Relaxed structures from a DFT study of gaseous Ti(MeCp)H3; name: trihydrido(methylcyclopentadienyl)titanium

They can include metastable forms and fragments. An ion may have rearranged or come apart. Learned potentials proposed many of the starting structures.

The neutral form of Ti(MeCp)H3 (6 C, 10 H and 1 Ti atoms, singlet), relaxed in ωB97X-D3(BJ):
17
pbc="F F F"
Ti -1.258 -0.783 0.296
C 0.482 -0.315 -1.171
C 0.454 0.711 -0.188
C 0.13 2.158 -0.427
C 0.743 0.112 1.067
C 0.933 -1.279 0.861
C 0.772 -1.542 -0.521
H 0.287 -0.178 -2.233
H -0.316 2.614 0.469
H -0.577 2.27 -1.262
H 1.043 2.722 -0.677
H 0.782 0.634 2.022
H 1.121 -2.024 1.633
H 0.814 -2.524 -0.991
H -2.086 -0.344 -1.131
H -1.773 0.198 1.596
H -1.55 -2.43 0.66

The cation of Ti(MeCp)H3 (6 C, 10 H and 1 Ti atoms, charge +1, doublet), relaxed in ωB97X-D3(BJ):
17
pbc="F F F"
Ti 1.365 1.104 -0.013
C -0.948 0.708 0.059
C -0.41 -0.504 0.436
C -0.54 -1.184 1.76
C 0.373 -1.022 -0.686
C 0.34 -0.127 -1.723
C -0.59 1.004 -1.371
H -1.598 1.333 0.672
H 0.451 -1.462 2.152
H -1.047 -0.54 2.49
H -1.122 -2.112 1.643
H 0.925 -1.964 -0.671
H 0.842 -0.24 -2.687
H -1.461 1.058 -2.048
H -0.134 2.026 -1.511
H 2.688 0.055 0.078
H 0.866 1.866 1.419

The anion of Ti(MeCp)H3 (6 C, 10 H and 1 Ti atoms, charge -1, doublet), relaxed in ωB97X-D3(BJ):
17
pbc="F F F"
Ti -1.568 -0.024 0.28
C 0.614 0.631 0.965
C 0.86 -0.306 -0.081
C 1.565 -1.626 0.061
C 0.324 0.238 -1.266
C -0.25 1.506 -0.962
C -0.048 1.763 0.418
H 0.868 0.478 2.015
H 1.189 -2.351 -0.676
H 1.39 -2.052 1.06
H 2.655 -1.517 -0.088
H 0.294 -0.259 -2.236
H -0.79 2.144 -1.663
H -0.389 2.64 0.97
H -2.459 -0.376 -1.235
H -2.944 0.661 1.256
H -1.311 -1.552 1.182

The neutral form of Ti(MeCp)H2 (6 C, 9 H and 1 Ti atoms, doublet), relaxed in ωB97X-D3(BJ):
16
pbc="F F F"
Ti -0.802 -1.388 -0.395
C 0.988 -0.325 0.698
C 0.042 0.686 0.384
C -0.707 1.537 1.371
C -0.073 0.734 -1.029
C 0.809 -0.236 -1.584
C 1.465 -0.893 -0.512
H 1.268 -0.632 1.706
H -0.115 2.428 1.636
H -1.664 1.884 0.953
H -0.917 0.978 2.294
H -0.73 1.4 -1.59
H 0.935 -0.455 -2.644
H 2.195 -1.698 -0.601
H -1.468 -1.775 1.188
H -1.228 -2.245 -1.876

The cation of Ti(MeCp)H2 (6 C, 9 H and 1 Ti atoms, charge +1, triplet), relaxed in ωB97X-D3(BJ):
16
pbc="F F F"
Ti -0.665 -1.292 -0.671
C 0.976 -0.156 0.461
C -0.125 0.74 0.343
C -0.89 1.363 1.477
C -0.354 0.953 -1.045
C 0.612 0.208 -1.783
C 1.437 -0.481 -0.848
H 1.411 -0.501 1.4
H -0.41 2.311 1.766
H -1.927 1.595 1.194
H -0.898 0.718 2.369
H -1.122 1.604 -1.467
H 0.721 0.198 -2.87
H 2.291 -1.117 -1.087
H -0.226 -2.918 0.574
H -0.832 -3.225 0.189

The anion of Ti(MeCp)H2 (6 C, 9 H and 1 Ti atoms, charge -1, triplet), relaxed in ωB97X-D3(BJ):
16
pbc="F F F"
Ti -1.479 -0.409 0.699
C -0.239 0.664 -1.07
C 0.692 -0.16 -0.388
C 1.422 -1.341 -0.969
C 0.809 0.323 0.941
C -0.053 1.447 1.084
C -0.703 1.659 -0.163
H -0.549 0.542 -2.11
H 2.37 -1.034 -1.449
H 1.656 -2.079 -0.187
H 0.804 -1.852 -1.722
H 1.445 -0.108 1.717
H -0.203 2.031 1.993
H -1.44 2.433 -0.38
H -3.026 0.15 1.612
H -1.506 -2.267 0.39
